DFT results

silver niobium oxide (AgNbO$_3$) [#161]
functional: MPB, on r2SCAN+rVV10 with the gap of HSE06
least pitch of two waveguides at 633 nm: 737 nm

orthorhombic Bi$_2$MoO$_6$
functional: MPB, on r2SCAN with the gap of HSE06
least pitch of two waveguides at 633 nm: 726 nm